Computed values

H$_{\mathrm{i}}$ in wurtzite gallium nitride (charge +1, C3v symmetry, local vibrational mode: the 2nd highest of 2, mostly of atoms other than the defect's H, 2-fold degenerate, in a phonon gap) was studied in r2SCAN, where its share of the mode's kinetic energy (on an N 1.01 Å from the defect's H) equals 0.36, its share of the mode's kinetic energy (on a nearby N) equals 0.34 and its share of the mode's kinetic energy (on the defect's H) equals 0.02.
B$_{\mathrm{i}}$ in α-quartz silica [P3$_2$21] (charge +1, C1 symmetry, local vibrational mode: the highest of 3) was studied in r2SCAN (remark: the structure may be metastable in r2SCAN), where its share of the mode's kinetic energy (on the defect's B) equals 0.64, its share of the mode's kinetic energy (on an O 1.30 Å from the defect's B) equals 0.25, its share of the mode's kinetic energy (on an O 1.31 Å from the defect's B) equals 0.09 and its angle of the motion from the c axis (for the defect's B) equals 55 degrees.
The H$_{\mathrm{i}}$–B$_{\mathrm{C}}$ pair in 4H-silicon carbide [P6$_3$mc] (4H polytype, charge 0, Cs symmetry, local vibrational mode: the 2nd highest of 2, a bend or wag of H across its bond to B) was studied in r2SCAN, where its share of the mode's kinetic energy (on the defect's H) equals 0.95 and its angle of the motion from the c axis (for the defect's H) equals 36 degrees.
Within r2SCAN, O$_{\mathrm{i}}$ in monoclinic hafnium oxide (charge 0, at a 3-fold site of O, C1 symmetry, local vibrational mode: the only one, mainly a stretch of O-O) is found to have a share of the mode's kinetic energy (on an O 1.48 Å from the defect's O) of 0.51 and a share of the mode's kinetic energy (on the defect's O) of 0.49.
Within r2SCAN, Si on Hf's site next to interstitial H in HfZrO4 [Pc] (polar orthorhombic phase, Hf and Zr in alternate (001) planes, charge -1, C1 symmetry, local vibrational mode: the 5th highest of 6, mainly a stretch of O-Si) is found to have a share of the mode's kinetic energy (on an O 1.66 Å from the defect's Si, the higher in share of 2 such) of 0.56, a share of the mode's kinetic energy (on the defect's Si) of 0.26 and a share of the mode's kinetic energy (on an O 1.66 Å from the defect's Si, the lower in share of 2 such) of 0.09.
Within r2SCAN, Be$_{\mathrm{Al}}$ in alpha-alumina [R$\bar{3}$c] (charge +1, C1 but nearly C3 symmetry, local vibrational mode: the 2nd highest of 2) (remark: may lie within the host's longitudinal optical band) is found to have a share of the mode's kinetic energy (on the defect's Be) of 0.53, a share of the mode's kinetic energy (on an O 1.60 Å from the defect's Be) of 0.13, a share of the mode's kinetic energy (on an O 1.59 Å from the defect's Be, the higher in share of 2 such) of 0.05, a share of the mode's kinetic energy (on an O 1.59 Å from the defect's Be, the lower in share of 2 such) of 0.04 and an angle of the motion from the c axis (for the defect's Be) of 88 degrees.
Within r2SCAN, Hf on Si's site next to Mg on Si's site in beta-Si3N4 [P63/m] (charge -2, C1 but nearly Cs symmetry, local vibrational mode: the 2nd highest of 4, mostly of atoms other than the defect's Mg) is found to have a share of the mode's kinetic energy (on an N 1.91 Å from the defect's Mg, the higher in share of 2 such) of 0.44 and a share of the mode's kinetic energy (on an N 1.91 Å from the defect's Mg, the lower in share of 2 such) of 0.27.
The C$_{\mathrm{O}}$–Al$_{\mathrm{In}}$ pair in bixbyite indium oxide (charge +4, C1 symmetry, local vibrational mode: the highest of 7 found about its light atoms, mainly a stretch of O-C) was studied in r2SCAN (remark: further local modes may be missing), where its share of the mode's kinetic energy (on the defect's C) equals 0.62, its share of the mode's kinetic energy (on an O 1.28 Å from the defect's C, the higher in share of 2 such) equals 0.34, its share of the mode's kinetic energy (on an O 1.28 Å from the defect's C, the lower in share of 2 such) equals 0.03 and its angle of the motion from a ⟨111⟩ direction (for the defect's C) equals 23 degrees.
The Te$_{\mathrm{Si}}$–B$_{\mathrm{Si}}$ pair in c-silicon (charge 0, Cs but nearly C3v symmetry, local vibrational mode: the highest of 2) was studied in r2SCAN, where its share of the mode's kinetic energy (on the defect's B) equals 0.79, its share of the mode's kinetic energy (on a Si 2.07 Å from the defect's B, the higher in share of 2 such) equals 0.10, its share of the mode's kinetic energy (on a Si 2.07 Å from the defect's B, the lower in share of 2 such) equals 0.10 and its angle of the motion from a ⟨110⟩ direction (for the defect's B) equals 1 degrees.
Within r2SCAN, the H$_{\mathrm{i}}$–H$_{\mathrm{i}}$ pair in A-lanthanum oxide (charge +2, at a 4-fold site of O, C1 but nearly Cs symmetry, local vibrational mode: the 4th highest of 6, a bend or wag of H across its bond to O) is found to have a share of the mode's kinetic energy (on the other of the defect's two H) of 0.92, a share of the mode's kinetic energy (on one of the defect's two H) of 0.07 and an angle of the motion from the c axis (for the other of the defect's two H) of 84 degrees.
The H$_{\mathrm{i}}$–O$_{\mathrm{As}}$ pair in zinc blende aluminum arsenide (charge 0, Cs symmetry, local vibrational mode: the 10th highest of 10 found about its light atoms, in a phonon gap) was studied in r2SCAN (remark: further local modes may be missing), where its share of the mode's kinetic energy (on an Al 1.86 Å from the defect's H) equals 0.33, its share of the mode's kinetic energy (on a nearby As) equals 0.21, its share of the mode's kinetic energy (on the defect's O) equals 0.11 and its share of the mode's kinetic energy (on an Al 1.69 Å from the defect's H) equals 0.05.
The H$_{\mathrm{i}}$–Be$_{\mathrm{Ga}}$ pair in monoclinic gallium oxide (charge +1, at a 4-fold site of Ga, C1 symmetry, local vibrational mode: the 2nd highest of 3, a bend or wag of H across its bond to O) was studied in r2SCAN, where its share of the mode's kinetic energy (on the defect's H) equals 0.87, its share of the mode's kinetic energy (on the defect's Be) equals 0.08 and its share of the mode's kinetic energy (on an O 0.97 Å from the defect's H) equals 0.03.